Computed values

rev-vdW-DF2//r²SCAN+rVV10 predicts that BCl3 adsorbed on InP(100)-(2×2), ending in P dimers with one H each (coverage 0.72 per nm², intact) (remark: not checked against measurements) has an E_ads (negative for stable adsorption) of -1.03 eV. optB88-vdW//rev-vdW-DF2 gives SiH4 adsorbed on Si-terminated CoSi2(111) precovered with 3.4 (EtCp) per nm² (1.49 nm² cell) (remark: the same calculation in rev-vdW-DF2 missed its lab check on clean surfaces; the layer has a lower arrangement that the search missed) an adsorption energy (negative values indicate binding) of -0.34 eV.